Relaxed structures from a DFT study of interstitial Li at the C core of the basal 30° Shockley partial in SiC (P63mc)

They can include metastable forms and reference structures, such as a clean host or a free molecule. Learned potentials proposed many of the starting structures, and made any amorphous part.

The defect in the dipole's cell (C448LiSi448, net moment 1 μB), relaxed in r2SCAN:
897
Lattice="19.1785 -20.1684 -0.681 18.2296 20.1684 0.7312 0 0 12.3107" pbc="T T T"
Si 11.882 0.258 0.029
Si 20.82 -2.199 0.134
C 15.427 -0.332 0.068
C 17.266 -17.956 0.195
Si 20.829 -17.33 0.199
C 20.898 -5.353 0.242
Si 19.108 -4.729 0.229
C 19.055 -2.833 0.159
C 24.431 -2.8 0.185
Si 15.507 -2.221 0.182
Si 26.208 -2.137 0.198
C 15.55 -15.434 0.287
C 20.883 -15.44 0.252
Si 19.11 -14.808 0.262
C 19.139 -12.912 0.292
C 24.501 -12.926 0.317
Si 15.584 -12.29 0.325
Si 20.924 -12.289 0.294
C 15.594 -10.407 0.324
C 20.932 -10.397 0.304
Si 17.37 -9.774 0.302
Si 22.714 -9.763 0.326
C 17.366 -7.882 0.284
C 22.706 -7.861 0.319
Si 15.587 -7.266 0.297
Si 20.919 -7.244 0.285
C 15.572 -5.381 0.267
Si 13.793 -4.767 0.302
Si 24.473 -4.696 0.279
C 13.765 -2.876 0.257
Si 10.26 -2.333 0.323
C 13.805 -12.904 0.365
C 10.256 -10.393 0.427
C 26.287 -10.403 0.387
Si 12.037 -9.78 0.374
C 12.034 -7.9 0.353
Si 10.25 -7.301 0.41
Si 26.284 -7.211 0.394
C 10.246 -5.438 0.406
C 26.28 -5.299 0.36
Si 28.07 -9.767 0.453
C 28.066 -7.855 0.479
Si 8.479 -4.789 0.496
Si 29.894 -4.698 0.545
C 8.488 -2.908 0.541
C 31.672 -5.35 0.599
C 29.939 -2.801 0.605
Si 8.667 0.226 0.642
C 3.205 -2.846 0.666
Si 4.978 -2.22 0.651
Si 31.752 -2.191 0.692
C 5.033 -0.326 0.746
C 31.879 -0.296 0.839
Si 3.301 0.315 0.777
Si 35.417 0.322 0.842
Si 30.141 0.345 0.911
C 3.415 2.206 0.879
Si 7.048 2.781 0.947
C 8.847 2.107 1.002
C 30.201 2.243 1.026
Si 33.737 2.846 0.963
C 7.09 4.683 1.001
Si 5.303 5.337 0.969
Si 7.111 7.86 1.044
Si 28.479 2.972 1.143
Si 10.699 5.299 1.125
Si 32.016 5.374 1.071
C 10.69 7.214 1.127
C 28.49 4.827 1.164
Si 26.709 5.42 1.241
C 26.707 7.297 1.232
Si 12.472 7.855 1.208
Si 28.487 7.903 1.173
C 12.464 9.755 1.218
Si 24.925 10.397 1.227
C 24.926 12.277 1.222
C 24.998 2.253 1.316
Si 12.539 2.803 1.339
C 12.504 4.694 1.254
C 23.182 4.753 1.323
Si 16.077 5.351 1.329
Si 21.404 5.373 1.343
C 16.052 7.247 1.285
C 21.383 7.265 1.31
Si 17.827 7.877 1.306
Si 23.153 7.896 1.285
C 17.817 9.766 1.294
C 23.148 9.776 1.267
Si 14.248 10.391 1.263
Si 19.596 10.399 1.294
C 14.252 12.292 1.284
C 19.602 12.293 1.301
Si 12.471 12.924 1.25
Si 17.826 12.916 1.31
Si 23.155 12.907 1.27
C 17.85 14.805 1.342
C 23.167 14.788 1.3
Si 16.079 15.439 1.341
Si 21.404 15.43 1.338
Si 25.074 0.353 1.438
C 14.354 2.193 1.414
C 19.707 2.216 1.429
Si 17.919 2.838 1.427
Si 23.224 2.865 1.373
C 17.866 4.727 1.36
C 16.129 17.334 1.403
Si 17.918 17.964 1.421
C 23.343 -0.297 1.527
Si 19.807 0.321 1.537
C 17.998 19.86 1.502
C 12.752 -0.358 1.621
C 18.056 -0.32 1.579
Si 14.493 0.298 1.569
C 19.928 -17.959 1.725
Si 18.164 -17.328 1.742
C 16.395 -2.845 1.731
C 21.731 -2.822 1.695
Si 18.152 -2.209 1.686
Si 23.502 -2.181 1.69
C 18.213 -15.439 1.796
Si 16.445 -14.805 1.826
Si 21.79 -14.813 1.8
C 21.817 -12.914 1.831
Si 18.251 -12.29 1.836
C 18.26 -10.402 1.841
Si 20.039 -9.768 1.84
C 14.701 -7.889 1.845
C 20.031 -7.872 1.825
Si 18.249 -7.253 1.816
C 18.227 -5.365 1.78
C 23.582 -5.334 1.82
Si 16.443 -4.739 1.79
Si 21.783 -4.718 1.776
C 27.206 -2.721 1.817
Si 12.85 -2.245 1.774
C 16.47 -12.912 1.856
Si 12.923 -12.276 1.915
Si 23.606 -12.295 1.853
C 12.928 -10.398 1.907
C 23.609 -10.397 1.871
Si 14.705 -9.776 1.866
Si 25.393 -9.76 1.916
C 25.387 -7.847 1.922
Si 12.923 -7.28 1.879
Si 23.598 -7.23 1.862
C 12.915 -5.404 1.858
Si 11.139 -4.804 1.909
Si 27.19 -4.654 1.905
C 11.126 -2.933 1.864
Si 9.364 -9.775 1.975
C 9.362 -7.898 1.962
Si 7.586 -7.279 2.02
Si 28.965 -7.223 2.036
C 7.591 -5.406 2.041
C 28.975 -5.317 2.053
Si 5.83 -4.753 2.103
Si 7.621 -2.246 2.105
Si 29.051 -2.159 2.145
Si 32.58 -4.721 2.162
C 5.851 -2.865 2.159
C 32.63 -2.824 2.23
Si 2.345 -2.208 2.222
C 7.7 -0.361 2.184
Si 34.429 -2.2 2.269
C 2.419 -0.313 2.306
Si 0.665 0.319 2.324
Si 5.971 0.293 2.273
Si 27.635 0.55 2.348
C 34.517 -0.305 2.369
Si 32.76 0.33 2.405
Si 4.338 2.825 2.435
C 29.273 -0.293 2.456
C 6.112 2.18 2.451
C 32.843 2.22 2.498
C 4.39 4.717 2.491
Si 9.792 2.727 2.615
Si 31.091 2.861 2.568
C 9.794 4.649 2.628
C 31.124 4.75 2.616
Si 8.003 5.308 2.563
C 8.007 7.222 2.588
C 27.619 2.369 2.706
Si 29.369 5.418 2.695
C 29.376 7.296 2.704
Si 9.792 7.85 2.656
C 9.786 9.756 2.682
Si 11.568 10.393 2.748
Si 25.851 2.918 2.825
C 25.827 4.791 2.799
Si 13.394 5.332 2.802
Si 24.054 5.398 2.845
C 13.375 7.233 2.763
C 24.042 7.282 2.821
Si 15.153 7.868 2.812
Si 20.493 7.885 2.847
Si 25.817 7.903 2.777
C 15.143 9.76 2.808
C 20.485 9.771 2.831
C 25.814 9.777 2.759
Si 16.924 10.395 2.83
Si 22.261 10.403 2.811
C 11.568 12.301 2.774
C 16.93 12.292 2.844
C 22.266 12.291 2.813
Si 15.151 12.916 2.833
Si 20.494 12.915 2.841
C 11.633 2.17 2.873
C 22.356 2.23 2.931
Si 15.238 2.824 2.949
C 15.19 4.714 2.869
C 20.527 4.737 2.894
Si 18.745 5.362 2.891
C 18.72 7.256 2.851
C 15.176 14.808 2.865
C 20.515 14.802 2.874
Si 18.747 15.437 2.891
C 26.054 -0.247 2.991
Si 22.447 0.336 3.047
C 17.036 2.206 2.977
Si 20.577 2.848 2.953
C 18.792 17.33 2.95
C 15.385 -0.331 3.14
C 20.7 -0.311 3.094
Si 11.794 0.291 3.081
Si 17.141 0.311 3.096
C 19.051 -2.834 3.239
Si 20.816 -2.199 3.213
C 10.202 -0.507 3.248
C 17.267 -17.956 3.272
Si 20.836 -17.334 3.276
C 20.887 -15.443 3.329
Si 19.113 -14.81 3.339
C 15.561 -5.374 3.344
C 20.896 -5.353 3.321
Si 19.105 -4.729 3.307
C 13.737 -2.861 3.325
C 24.448 -2.787 3.262
Si 15.49 -2.219 3.255
Si 26.236 -2.117 3.281
C 15.551 -15.434 3.364
C 13.806 -12.903 3.442
C 19.14 -12.914 3.37
C 24.5 -12.925 3.395
Si 15.584 -12.288 3.403
Si 20.925 -12.29 3.371
C 15.592 -10.403 3.402
C 20.932 -10.398 3.382
Si 17.369 -9.772 3.38
Si 22.714 -9.763 3.403
C 12.033 -7.889 3.431
C 17.361 -7.878 3.361
C 22.705 -7.862 3.397
Si 15.582 -7.26 3.374
Si 20.918 -7.244 3.363
C 26.282 -5.299 3.436
Si 13.78 -4.757 3.377
Si 24.479 -4.689 3.356
Si 10.197 -2.333 3.356
C 10.256 -10.388 3.505
C 26.287 -10.403 3.464
Si 12.036 -9.773 3.452
Si 28.07 -9.767 3.53
Si 10.254 -7.279 3.485
Si 26.285 -7.211 3.47
C 10.25 -5.401 3.481
C 28.066 -7.855 3.556
Si 8.47 -4.789 3.571
Si 29.892 -4.699 3.628
C 8.461 -2.921 3.613
C 31.671 -5.35 3.677
C 3.221 -2.843 3.744
C 29.934 -2.803 3.695
Si 5.003 -2.22 3.726
Si 8.651 0.247 3.748
Si 31.746 -2.187 3.776
C 5.093 -0.327 3.818
C 31.858 -0.293 3.935
Si 3.334 0.312 3.852
Si 35.42 0.322 3.919
Si 30.101 0.353 4.007
C 3.428 2.202 3.955
Si 7.048 2.791 4.024
Si 33.738 2.846 4.04
Si 5.302 5.339 4.046
C 8.835 2.126 4.082
C 30.203 2.241 4.111
C 7.086 4.689 4.079
Si 32.017 5.375 4.148
Si 7.111 7.86 4.121
Si 28.474 2.928 4.23
C 28.485 4.803 4.245
Si 10.696 5.297 4.201
C 10.689 7.213 4.204
C 12.501 4.692 4.335
Si 26.712 5.416 4.319
C 26.709 7.296 4.31
Si 12.471 7.854 4.286
Si 28.487 7.907 4.251
C 12.464 9.755 4.296
C 23.149 9.777 4.344
Si 14.247 10.391 4.341
Si 24.926 10.401 4.305
C 24.928 12.282 4.3
Si 12.471 12.924 4.328
Si 23.157 12.91 4.347
C 24.998 2.262 4.39
Si 12.536 2.801 4.421
Si 23.224 2.867 4.447
C 17.864 4.726 4.437
C 23.182 4.755 4.4
Si 16.075 5.349 4.407
Si 21.404 5.374 4.42
C 16.051 7.246 4.363
C 21.383 7.266 4.388
Si 17.827 7.877 4.383
Si 23.153 7.897 4.362
C 17.817 9.766 4.372
Si 19.595 10.4 4.371
C 14.252 12.292 4.361
C 19.602 12.293 4.379
Si 17.826 12.916 4.388
C 17.851 14.805 4.42
C 23.174 14.793 4.377
Si 16.08 15.439 4.419
Si 21.409 15.433 4.416
Si 25.113 0.37 4.498
C 14.349 2.192 4.496
C 19.703 2.216 4.507
Si 17.915 2.836 4.505
C 16.131 17.334 4.48
Si 17.92 17.964 4.499
C 23.363 -0.288 4.587
Si 19.797 0.32 4.614
C 18 19.859 4.58
C 18.04 -0.321 4.654
Si 14.476 0.299 4.662
C 19.932 -17.96 4.801
Si 18.166 -17.33 4.819
C 16.38 -2.842 4.808
C 21.735 -2.82 4.769
Si 18.143 -2.209 4.762
Si 23.507 -2.174 4.762
C 12.736 -0.342 4.759
C 18.214 -15.44 4.873
Si 16.445 -14.806 4.903
Si 21.791 -14.814 4.878
C 16.47 -12.912 4.933
C 21.818 -12.915 4.908
Si 18.251 -12.29 4.913
Si 23.606 -12.294 4.931
C 18.259 -10.401 4.918
C 23.609 -10.396 4.949
Si 14.703 -9.772 4.944
Si 20.038 -9.768 4.917
C 14.697 -7.882 4.923
C 20.029 -7.871 4.903
Si 18.246 -7.252 4.894
Si 23.598 -7.23 4.938
C 12.904 -5.385 4.939
C 18.221 -5.363 4.857
C 23.583 -5.334 4.894
Si 16.436 -4.737 4.868
Si 21.785 -4.716 4.851
C 27.197 -2.731 4.898
Si 12.871 -2.261 4.874
Li 10.882 -0.938 4.916
Si 12.924 -12.273 4.991
C 12.927 -10.395 4.983
Si 25.393 -9.759 4.993
C 9.366 -7.886 5.038
C 25.388 -7.847 4.999
Si 12.918 -7.269 4.958
Si 11.126 -4.774 5.006
Si 27.188 -4.657 4.983
C 11.093 -2.892 4.991
Si 9.366 -9.768 5.052
Si 7.588 -7.276 5.1
Si 28.964 -7.225 5.114
C 7.594 -5.402 5.124
C 28.972 -5.321 5.131
Si 5.834 -4.75 5.184
Si 32.581 -4.723 5.238
C 5.866 -2.86 5.245
Si 7.642 -2.247 5.199
Si 29.021 -2.147 5.224
C 32.635 -2.827 5.305
Si 2.353 -2.208 5.298
Si 34.431 -2.2 5.345
C 7.747 -0.358 5.312
C 2.434 -0.313 5.378
C 34.524 -0.306 5.443
Si 0.672 0.318 5.399
Si 5.997 0.294 5.377
C 29.16 -0.262 5.517
Si 32.772 0.331 5.473
C 6.118 2.182 5.532
Si 4.341 2.824 5.514
C 32.847 2.221 5.575
Si 31.095 2.864 5.641
C 4.391 4.716 5.569
Si 7.999 5.311 5.641
Si 9.782 2.736 5.699
C 9.792 4.652 5.709
C 31.125 4.752 5.692
C 8.007 7.223 5.666
Si 9.791 7.85 5.734
C 27.59 2.373 5.779
Si 29.371 5.421 5.764
C 13.374 7.232 5.842
C 29.377 7.298 5.778
C 9.786 9.756 5.76
C 25.816 9.781 5.836
Si 11.568 10.394 5.825
Si 25.837 2.929 5.9
C 15.188 4.714 5.949
C 25.821 4.799 5.878
Si 13.393 5.331 5.882
Si 24.051 5.402 5.923
C 18.721 7.256 5.928
C 24.042 7.286 5.899
Si 15.153 7.867 5.89
Si 20.494 7.885 5.924
Si 25.818 7.906 5.854
C 15.143 9.76 5.886
C 20.485 9.771 5.908
Si 16.924 10.395 5.908
Si 22.262 10.404 5.888
C 11.568 12.301 5.852
C 16.93 12.291 5.922
C 22.267 12.292 5.89
Si 15.152 12.916 5.91
Si 20.495 12.916 5.918
C 15.177 14.807 5.942
C 25.947 -0.284 6.047
C 11.633 2.186 5.973
C 22.36 2.23 6.007
Si 15.235 2.824 6.03
Si 20.579 2.848 6.029
C 20.528 4.736 5.971
Si 18.746 5.362 5.967
C 20.517 14.803 5.95
Si 18.749 15.437 5.968
C 18.797 17.332 6.027
Si 22.458 0.336 6.113
Si 27.589 0.554 6.142
C 17.033 2.206 6.056
C 15.376 -0.33 6.23
C 20.708 -0.311 6.164
Si 17.137 0.312 6.177
C 17.267 -17.957 6.349
C 19.053 -2.834 6.311
C 24.432 -2.8 6.34
Si 15.487 -2.219 6.343
Si 20.819 -2.199 6.287
Si 11.878 0.353 6.339
Si 20.835 -17.333 6.353
C 15.551 -15.434 6.442
C 20.887 -15.442 6.407
Si 19.113 -14.809 6.417
C 19.14 -12.913 6.447
Si 20.925 -12.29 6.448
C 17.36 -7.878 6.438
Si 20.919 -7.244 6.439
C 15.559 -5.374 6.423
C 20.897 -5.353 6.397
Si 19.106 -4.729 6.383
Si 24.473 -4.696 6.434
C 13.732 -2.863 6.425
Si 26.208 -2.137 6.353
C 13.805 -12.903 6.519
C 24.499 -12.923 6.473
Si 15.584 -12.288 6.479
C 15.591 -10.402 6.478
C 20.932 -10.398 6.459
C 26.287 -10.402 6.542
Si 12.036 -9.772 6.529
Si 17.368 -9.772 6.457
Si 22.714 -9.762 6.48
C 12.032 -7.887 6.509
C 22.706 -7.861 6.474
Si 15.581 -7.26 6.453
Si 26.284 -7.211 6.549
C 26.28 -5.299 6.515
Si 13.778 -4.757 6.464
C 10.257 -10.389 6.581
Si 28.07 -9.767 6.609
C 28.066 -7.855 6.634
Si 10.254 -7.275 6.566
C 10.251 -5.393 6.572
Si 10.216 -2.344 6.639
Si 8.47 -4.789 6.661
Si 29.894 -4.698 6.7
C 8.467 -2.914 6.723
C 10.268 -0.489 6.667
C 31.672 -5.35 6.754
C 3.223 -2.842 6.823
C 29.938 -2.801 6.76
Si 5.005 -2.219 6.808
Si 31.751 -2.191 6.847
C 5.092 -0.325 6.902
Si 3.334 0.312 6.931
Si 8.64 0.275 6.921
C 31.878 -0.296 6.994
Si 35.418 0.321 6.996
C 3.427 2.202 7.032
Si 30.141 0.345 7.067
Si 7.038 2.801 7.107
Si 33.738 2.846 7.118
Si 5.299 5.342 7.125
C 8.826 2.142 7.174
C 30.201 2.243 7.182
C 7.083 4.694 7.159
Si 32.016 5.375 7.225
Si 7.11 7.861 7.199
Si 28.479 2.972 7.298
C 28.489 4.828 7.319
Si 10.694 5.3 7.284
C 10.689 7.214 7.283
Si 28.487 7.905 7.327
C 12.5 4.698 7.421
Si 26.709 5.421 7.396
C 16.052 7.247 7.44
C 26.708 7.298 7.387
Si 12.472 7.855 7.364
Si 23.153 7.898 7.44
C 12.464 9.755 7.373
C 17.817 9.766 7.449
C 23.149 9.777 7.421
Si 14.248 10.391 7.419
Si 19.596 10.4 7.449
Si 24.926 10.4 7.382
C 14.252 12.292 7.439
C 24.928 12.282 7.377
Si 12.471 12.924 7.405
Si 23.158 12.91 7.425
C 24.998 2.253 7.471
Si 12.529 2.812 7.526
Si 23.224 2.866 7.527
C 17.866 4.727 7.513
C 23.182 4.754 7.477
Si 16.078 5.351 7.483
Si 21.405 5.374 7.498
C 21.384 7.265 7.465
Si 17.828 7.877 7.46
C 19.602 12.293 7.456
Si 17.826 12.916 7.465
C 17.851 14.805 7.497
C 23.174 14.794 7.456
Si 16.079 15.439 7.496
Si 21.41 15.433 7.494
Si 25.074 0.353 7.592
C 14.345 2.193 7.581
C 19.707 2.216 7.582
Si 17.919 2.838 7.581
C 16.13 17.334 7.558
Si 17.92 17.965 7.575
C 18.056 -0.321 7.723
C 23.343 -0.297 7.68
Si 19.807 0.321 7.686
C 17.999 19.86 7.654
C 21.731 -2.822 7.848
Si 18.151 -2.21 7.836
Si 23.502 -2.181 7.844
Si 14.488 0.302 7.769
C 19.929 -17.959 7.878
Si 18.165 -17.329 7.896
C 18.226 -5.365 7.933
Si 16.442 -4.741 7.944
Si 21.783 -4.718 7.93
C 16.394 -2.847 7.88
C 12.726 -0.356 7.897
C 18.214 -15.439 7.95
Si 16.445 -14.805 7.98
Si 21.789 -14.813 7.956
C 16.47 -12.912 8.01
C 21.816 -12.914 7.986
Si 18.251 -12.29 7.99
Si 23.604 -12.292 8.009
C 18.26 -10.402 7.995
C 23.609 -10.395 8.026
Si 14.704 -9.774 8.021
Si 20.039 -9.768 7.994
C 14.698 -7.886 8.001
C 20.031 -7.872 7.98
Si 12.918 -7.276 8.038
Si 18.248 -7.253 7.971
Si 23.598 -7.23 8.017
C 12.905 -5.395 8.022
C 23.582 -5.334 7.975
C 27.206 -2.721 7.972
Si 12.845 -2.245 7.975
Si 12.923 -12.275 8.068
C 12.927 -10.398 8.059
Si 9.364 -9.773 8.127
Si 25.393 -9.759 8.071
C 9.362 -7.896 8.111
C 25.387 -7.847 8.077
Si 11.127 -4.792 8.115
Si 27.19 -4.654 8.06
Si 7.586 -7.279 8.178
Si 28.965 -7.223 8.191
C 7.592 -5.405 8.206
C 28.974 -5.317 8.208
C 11.105 -2.898 8.155
Si 5.832 -4.752 8.266
Si 32.58 -4.721 8.317
C 5.86 -2.86 8.331
Si 7.635 -2.252 8.301
Si 29.051 -2.159 8.301
C 32.63 -2.824 8.385
Si 2.347 -2.207 8.373
Si 34.429 -2.2 8.423
C 7.739 -0.359 8.428
C 2.422 -0.312 8.449
C 34.517 -0.305 8.522
Si 0.666 0.319 8.472
Si 5.984 0.295 8.467
Si 27.635 0.55 8.503
C 29.273 -0.293 8.611
Si 32.76 0.33 8.559
C 6.11 2.184 8.613
Si 4.335 2.826 8.593
C 4.389 4.718 8.648
C 32.843 2.22 8.652
Si 31.091 2.861 8.722
Si 7.997 5.313 8.722
C 8.007 7.224 8.744
Si 9.774 2.736 8.791
C 9.79 4.652 8.791
C 31.124 4.75 8.77
Si 29.369 5.418 8.85
Si 9.791 7.851 8.812
C 9.786 9.757 8.838
C 27.619 2.369 8.861
C 13.376 7.237 8.919
C 29.376 7.296 8.858
Si 25.817 7.904 8.932
C 25.815 9.778 8.913
Si 11.568 10.394 8.903
C 11.568 12.302 8.929
Si 25.851 2.918 8.98
C 15.193 4.717 9.024
C 20.528 4.737 9.048
C 25.827 4.791 8.953
Si 13.398 5.338 8.961
Si 18.747 5.362 9.045
Si 24.054 5.397 9
C 18.721 7.256 9.006
C 24.043 7.282 8.976
Si 15.155 7.869 8.968
Si 20.493 7.885 9.002
C 15.144 9.761 8.964
C 20.485 9.771 8.986
Si 16.925 10.396 8.986
Si 22.261 10.403 8.965
C 16.931 12.292 8.999
C 22.266 12.291 8.966
Si 15.151 12.916 8.988
Si 20.494 12.916 8.995
C 15.176 14.808 9.019
C 20.515 14.802 9.026
Si 18.747 15.437 9.045
C 26.054 -0.247 9.146
C 11.606 2.136 9.052
C 17.044 2.208 9.131
C 22.358 2.23 9.085
Si 15.245 2.828 9.108
Si 20.579 2.849 9.107
C 18.793 17.331 9.103
C 20.702 -0.311 9.244
Si 17.166 0.312 9.246
Si 22.448 0.336 9.2
C 15.428 -0.336 9.292
C 17.267 -17.956 9.426
Si 20.83 -17.331 9.431
C 19.054 -2.834 9.389
C 24.448 -2.787 9.417
Si 15.506 -2.225 9.413
Si 20.817 -2.199 9.366
Si 26.236 -2.117 9.436
C 15.551 -15.434 9.519
C 20.884 -15.44 9.485
Si 19.111 -14.808 9.495
C 19.139 -12.913 9.525
Si 20.924 -12.289 9.526
C 20.931 -10.398 9.536
Si 17.37 -9.774 9.534
C 17.365 -7.881 9.516
Si 15.586 -7.266 9.53
Si 20.919 -7.245 9.517
C 15.57 -5.381 9.499
C 20.897 -5.354 9.475
Si 13.792 -4.767 9.539
Si 19.107 -4.73 9.461
Si 24.479 -4.689 9.511
C 13.761 -2.876 9.488
Si 11.793 0.25 9.458
C 13.805 -12.904 9.596
C 24.498 -12.922 9.55
Si 15.585 -12.29 9.556
C 15.593 -10.406 9.555
C 26.287 -10.402 9.62
Si 12.036 -9.779 9.606
Si 22.713 -9.763 9.559
C 12.033 -7.899 9.587
C 22.706 -7.862 9.552
Si 10.25 -7.299 9.642
Si 26.285 -7.211 9.626
C 10.244 -5.434 9.65
C 26.282 -5.299 9.591
C 10.255 -10.391 9.658
Si 28.07 -9.767 9.686
C 28.066 -7.854 9.711
Si 8.474 -4.795 9.742
C 31.671 -5.35 9.832
Si 29.892 -4.699 9.783
C 8.473 -2.92 9.809
Si 10.231 -2.326 9.762
C 3.21 -2.845 9.899
C 29.934 -2.803 9.85
Si 4.986 -2.219 9.886
Si 31.747 -2.186 9.932
C 5.054 -0.325 9.971
Si 3.311 0.314 10.003
Si 8.578 0.26 10.033
C 31.858 -0.293 10.09
Si 35.419 0.322 10.071
C 3.418 2.205 10.111
Si 30.101 0.353 10.162
Si 7.029 2.804 10.19
Si 33.737 2.846 10.195
C 7.079 4.697 10.237
Si 5.296 5.345 10.203
C 10.216 -0.512 10.312
C 8.808 2.138 10.255
C 30.204 2.241 10.266
Si 32.017 5.374 10.302
Si 7.11 7.861 10.278
Si 28.473 2.928 10.385
C 28.485 4.803 10.4
Si 10.699 5.299 10.359
C 10.691 7.214 10.36
Si 12.473 7.857 10.441
Si 28.486 7.905 10.405
C 24.998 2.262 10.545
C 12.505 4.69 10.487
Si 26.711 5.415 10.474
C 16.053 7.248 10.518
C 21.383 7.265 10.543
C 26.708 7.294 10.465
Si 17.828 7.878 10.538
Si 23.153 7.897 10.517
C 12.464 9.757 10.451
C 17.817 9.766 10.527
C 23.148 9.776 10.499
Si 14.248 10.392 10.496
Si 19.596 10.4 10.526
Si 24.925 10.398 10.46
C 14.252 12.292 10.517
C 19.602 12.293 10.534
C 24.926 12.279 10.455
Si 12.471 12.924 10.483
Si 17.826 12.916 10.543
Si 23.156 12.908 10.502
C 23.169 14.79 10.532
C 14.362 2.191 10.648
Si 12.54 2.797 10.581
Si 23.224 2.866 10.602
C 17.867 4.727 10.592
C 23.181 4.754 10.555
Si 16.079 5.352 10.562
Si 21.404 5.374 10.575
C 17.85 14.805 10.574
Si 16.079 15.439 10.573
Si 21.405 15.431 10.571
C 16.129 17.334 10.634
C 23.363 -0.288 10.742
Si 25.113 0.37 10.653
C 19.709 2.216 10.661
Si 17.922 2.838 10.66
Si 17.918 17.965 10.652
C 17.997 19.86 10.73
C 18.059 -0.32 10.807
Si 14.547 0.296 10.813
Si 19.808 0.321 10.768
C 21.734 -2.819 10.924
Si 18.154 -2.209 10.916
Si 23.506 -2.173 10.917
C 12.857 -0.373 10.895
C 19.926 -17.958 10.957
Si 18.163 -17.328 10.975
C 18.212 -15.438 11.029
Si 21.787 -14.81 11.035
Si 18.249 -7.254 11.049
C 18.228 -5.366 11.012
C 23.583 -5.334 11.049
Si 16.445 -4.742 11.023
Si 21.785 -4.716 11.007
C 16.399 -2.847 10.96
Si 12.881 -2.269 11.03
Si 16.444 -14.805 11.058
C 16.469 -12.913 11.088
C 21.816 -12.912 11.064
Si 12.924 -12.277 11.146
Si 18.25 -12.29 11.069
Si 23.605 -12.293 11.088
C 12.929 -10.4 11.138
C 18.26 -10.402 11.073
C 23.609 -10.396 11.105
Si 14.708 -9.781 11.099
Si 20.039 -9.768 11.072
Si 25.393 -9.759 11.149
C 14.708 -7.898 11.078
C 20.031 -7.872 11.058
Si 12.932 -7.294 11.114
Si 23.598 -7.23 11.094
C 12.932 -5.428 11.095
Si 27.188 -4.657 11.138
C 27.197 -2.731 11.053
Si 9.362 -9.779 11.207
C 9.359 -7.904 11.192
C 25.388 -7.847 11.155
Si 11.156 -4.85 11.168
C 11.174 -3.021 11.166
Si 7.585 -7.281 11.256
Si 28.964 -7.224 11.269
C 7.587 -5.408 11.282
C 28.972 -5.321 11.287
Si 5.825 -4.756 11.341
Si 32.582 -4.723 11.394
C 5.838 -2.87 11.404
Si 7.599 -2.249 11.365
Si 29.021 -2.147 11.38
C 32.635 -2.827 11.46
Si 2.341 -2.208 11.452
Si 34.432 -2.2 11.501
C 7.61 -0.359 11.483
C 2.413 -0.312 11.53
Si 5.92 0.301 11.541
C 34.526 -0.306 11.598
Si 0.661 0.32 11.552
Si 32.773 0.331 11.628
C 29.161 -0.262 11.672
C 6.094 2.188 11.69
C 32.847 2.221 11.73
Si 4.327 2.832 11.672
C 4.385 4.722 11.726
Si 31.095 2.864 11.797
C 31.126 4.752 11.847
Si 8.002 5.309 11.798
C 8.008 7.222 11.822
C 27.59 2.373 11.934
Si 9.797 2.733 11.853
C 9.797 4.65 11.864
Si 29.371 5.421 11.919
C 29.376 7.296 11.933
Si 9.792 7.851 11.889
C 9.786 9.757 11.915
C 25.821 4.798 12.033
Si 13.397 5.333 12.034
C 13.375 7.234 11.995
Si 15.154 7.868 12.045
Si 25.816 7.902 12.009
C 15.143 9.761 12.041
C 25.813 9.775 11.991
Si 11.568 10.394 11.981
Si 22.261 10.402 12.043
C 11.568 12.302 12.007
C 22.266 12.29 12.045
C 10.25 -0.524 12.065
C 11.643 2.152 12.108
Si 25.837 2.929 12.055
C 15.193 4.716 12.102
C 20.529 4.736 12.127
Si 18.747 5.362 12.124
Si 24.05 5.4 12.078
C 18.721 7.256 12.084
C 24.04 7.283 12.054
Si 20.493 7.885 12.08
C 20.485 9.771 12.064
Si 16.925 10.395 12.063
C 16.931 12.292 12.077
Si 15.152 12.916 12.065
Si 20.493 12.915 12.073
C 15.178 14.808 12.097
C 20.513 14.801 12.105
Si 18.746 15.437 12.123
C 25.947 -0.284 12.202
C 17.044 2.208 12.209
C 22.361 2.23 12.163
Si 15.245 2.826 12.182
Si 20.58 2.848 12.186
C 18.789 17.33 12.181
C 20.71 -0.31 12.323
Si 17.164 0.313 12.333
Si 22.459 0.336 12.271
Si 27.589 0.554 12.298
